crystal & space group & system & theory & remark & result \\
\hline
clean ($\bar{1}$11) surface of monoclinic ZrO$_2$ & - & ordered monolayer of the sulfonic acid C18H38O3S (R-SO3H → RSO3* + H*, R = octadecyl, H* on a surface anion), 4.51 molecules/nm², 2 per cell & rev-vdW-DF2 & this kind of calculation missed its lab check & monolayer thickness (from the uncoated surface's top atom to the molecules', not counting H) 20.0 Å \\
3C-SiC & F-43m & Ag on Si's site, neutral, 3 unpaired electrons & PBEsol (partly with r2SCAN force constants) + T-matrix and Boltzmann transport & the same calculation in r2SCAN missed its lab check; leaves out scattering by the defect's spin or reorientation; may not be converged in the phonon mesh; from a small supercell, whose images affect the defect strongly & lattice thermal conductivity at 300 K (1e17 defects/cm³) 478 W/(m K); lattice thermal conductivity at 300 K (1e18 defects/cm³) 453 W/(m K); lattice thermal conductivity at 300 K (1e19 defects/cm³) 366 W/(m K); lattice thermal conductivity at 300 K (1e20 defects/cm³) 188 W/(m K) \\